Se<sub>4</sub>W<sub>3</sub> (P6<sub>3</sub>/m)
functional: optB88-vdW
remark: doubtful: the average over energy may be far from the value at the Fermi level itself, and can even change the other way
density of states within about 0.4 eV of the Fermi level: 0.569 states/eV per atom